NiPdRuSi6 (Imm2, no. 44) | optB88-vdW | near-Fermi-level density of states (DOS, window half-width ≈ 0.2 eV) 0.264 states/eV per atom
TiWO5 (I4mm), on the lattice of SnWO5 | PBE (remark: doubtful) | electron effective mass 0.41 m_0
IrRu3 (Pmm2, no. 25) | PET-OMAD-S (machine-learned potential) | E_form 0.0 eV per atom
Ga2InAs3 (I-4m2, no. 119), biaxially strained by +2.4% in the (001) plane, cell otherwise fixed | GFN1-xTB (tight binding) | strain energy 10.92 meV per atom | mean in-plane stress σ∥ (positive = tensile) 2.799 GPa
ordered Al0.75In0.25 (I4/mmm, no. 139) | PET-OMat-S (machine-learned potential) | V/N 19 Å³/atom
ScInN2 (P-3m1) | PBEsol | incompressibility 196 GPa
FeLaCa2O6 (R-3, no. 148), (0001) plane strained biaxially by -3.6% | PET-OMat-S (machine-learned potential) | strain energy 30.10 meV per atom | mean in-plane stress σ∥ (positive = tensile) -10.14 GPa
Ru3Cr3B (Fd-3m, no. 227) | PBE | maximum atom-resolved spin moment 0.000 μB
MoTiN2 (P-3m1, no. 164) | PBEsol (remark: without LO-TO splitting) | highest Γ-point phonon frequency 622 cm-1
V2Nb3N5 (C2/m, no. 12) | PBE (remark: not the ground state) | V/N 10 Å³/atom
zinc oxide (F-43m, no. 216), -0.8% axial strain in the [111] direction | GW (G₀W₀@PBE) | calculated lowest direct band-gap energy E_dir 1.669 eV [experiment: unstrained ZnO (zinc blende, F-43m): band gap 3.27 eV]
tungsten disulfide (P63/mmc, no. 194), -1% axial strain in the [11-20] direction | LDA | calculated band gap Eg 0.8 eV [experiment: unstrained WS2 (P63/mmc): band gap 1.35 eV (indirect)]
famatinite-type Cu3AsSe4, -0.75% axial strain in the [001] direction | PBEsol | near-Fermi-level density of states (DOS, window half-width ≈ 0.2 eV) 0.324 states/eV per atom | strain energy 0.147 meV per atom | σ_uniaxial (tensile > 0) -0.300 GPa
RbCl (Fm-3m), on the lattice of KCl | PBE | incompressibility 28 GPa [experiment: unstrained RbCl (NaCl structure, Fm-3m): bulk modulus 15.6 GPa (298 K, adiabatic)]
HfZrO4 (P21/m) | LDA | calculated band gap Eg 4.1 eV
Al2NiCo (P21, no. 4), -1% axial strain in the [100] direction | r2SCAN | V/N 12 Å³/atom